Calculations on a vacancy of O at the 180° domain wall on (010) in polar orthorhombic (Pca21) Hf0.5Zr0.5O2 (with the tetragonal pattern kept and the polar layers in register, cations ordered in planes that alternate along c, at -1% biaxial strain across the polar axis, charge 0, defect at (0.25, 0.75, 0.25) of the non-polar parent's cell, 3-fold O site, one defect per 53 Å² of wall) with HSE06 on r²SCAN+rVV10 geometries (remark: not checked against measurements) yield an abs(ΔE) between the two domains of 0.007 eV.